otherwise H-covered Si(110), reaction H2S(g) → SH* + H* (dissociative adsorption) at two bonded surface atoms (bare Si and bare Si), 1.25 nm² cell
functional: transition-state theory on HSE06-D3(BJ)//r²SCAN+rVV10 with a CCSD(T) cluster correction
remark: r2SCAN+rVV10 missed its lab check on barriers
lg(k/s⁻¹), adsorbed state → TS, at 1000 °C: 11.8

otherwise H-passivated Si(001)-2×1 surface, reaction SiCl3* + H* → SiCl2* + HCl(g) (elimination from an adsorbed fragment; the group's Cl leaves with the other site's H, and its Si atom bonds to that site) at the two atoms of one dimer (Ge-SiCl3 and Ge-H), surface supercell of 2.36 nm²
functional: transition-state theory on ωB97M-V//r²SCAN+rVV10 with a CCSD(T) cluster correction
remark: not checked against measurements
log k (base 10, s⁻¹), 400 °C: -9.4
log k (base 10, s⁻¹), 600 °C: -3.9
log k (base 10, s⁻¹), 800 °C: -0.5
log k (base 10, s⁻¹), 1000 °C: 1.8

OH-terminated α-cristobalite SiO2(101), 4.9 single SiOH/nm², reaction Al-O-H* + HfCl4 → Al-O-HfCl3* + HCl (next cycle's ligand exchange; following O-H* + AlMe3 → O-AlMe2* + CH4 and then O-AlMe2* + H2O → O-AlMe(OH)* + CH4 and then O-AlMe(OH)* + H2O → O-Al(OH)2* + CH4; the grafted Al is bonded to one O and one OH of the surface), surface supercell of 1.63 nm²
functional: transition-state theory on ωB97M-V//r²SCAN+rVV10
remark: r2SCAN+rVV10 missed its lab check on barriers; the products lie above the transition state
lg(k/s⁻¹), adsorbed state → TS, at 100 °C: 0.2
lg(k/s⁻¹), adsorbed state → TS, at 200 °C: 3.0
lg(k/s⁻¹), adsorbed state → TS, at 300 °C: 4.9
lg(k/s⁻¹), adsorbed state → TS, at 400 °C: 6.1